Computed values

formula & symmetry & case & functional & remark & result \\
\hline
Ge1 Si1 Ta1 Ti1 & Pmmm, no. 47 & (001)-plane biaxial strain: -2% & DFT-r2SCAN & - & DOS within ~0.2 eV of E_F 0.435 states/eV per atom; strain energy E_s 8.318 meV/atom; mean in-plane stress (negative in compression) -4.120 GPa \\
Fe1 Hf1 O6 Sr2 & Fm-3m, no. 225 & - & DFT-PBEsol & - & DOS within ~0.2 eV of E_F 0.372 states/eV per atom; spin polarization around the Fermi energy -100 %; Voigt–Reuss–Hill shear modulus 108.2 GPa; modulus of elasticity (Hill average) 272.2 GPa; C11 369.9 GPa; C12 96.55 GPa \\
NiSi & Pmmn & - & rev-vdW-DF2 & doubtful: it relaxed to a cell whose proportions differ from the given one's by over 8% & DOS within ~0.2 eV of E_F 0.296 states/eV per atom; average Fermi velocity 5.684 10⁵ m/s \\
Al1 In1 P1 Sb1 & R3m, no. 160 & (0001)-plane biaxial strain: -1% & DFT (LDA) & - & DOS within ~0.2 eV of E_F 0.100 states/eV per atom; strain energy E_s 1.925 meV/atom; mean in-plane stress (negative in compression) -1.111 GPa \\
Cd1 S2 Sn1 & P4mm, no. 99 & - & rev-vdW-DF2 & doubtful & DOS within ~0.2 eV of E_F 0.126 states/eV per atom \\
C4 Hf1 Zr3 & Pm-3m, no. 221 & -1% uniaxial strain parallel to [111] & LAK & - & DOS within ~0.2 eV of E_F 0.096 states/eV per atom \\
Hf1 N3 Ti1 V1 & P3m1, no. 156 & (10-10)-plane biaxial strain: +0.8% & WC & - & DOS within ~0.2 eV of E_F 0.501 states/eV per atom \\
Mo1 N2 W1 & P-3m1, no. 164 & (0001)-plane biaxial strain: +1% & DFT (LDA) & - & DOS within ~0.2 eV of E_F 0.417 states/eV per atom; average Fermi velocity 7.571 10⁵ m/s \\